Computed values

Q: What does PW91 give for a platinum dopant on a gold site (PtAu) in AuLi$_3$ (Fm-3m) (substitution level 1/8)?
A: The density of states within about 0.4 eV of the Fermi level is 0.318 states/eV per atom.

Q: What does GGA-PBEsol give for CuAl3 (C2/m)?
A: The density of states within about 0.4 eV of the Fermi level is 0.337 states/eV per atom.

Q: What does GFN1-xTB (tight binding) give for ordered Ta$_{0.5}$Nb$_{0.5}$WS$_4$ (Pmm2)?
A: The density of states within about 0.4 eV of the Fermi level is 0.514 states/eV per atom.

Task: estimate the optB88-vdW result for a zinc dopant on an aluminum site (ZnAl) (site 4 of 5) in ordered W$_{0.5}$Mo$_{0.5}$Al$_5$ (P312) (substitution level 1/30).
Answer: density of states within about 0.4 eV of the Fermi level 0.195 states/eV per atom